Computed values

PBE run on WZr3Si4 (space group Pm, #6) finished: average Zr-site bond length (7 nearest neighbors) = 2.751 Å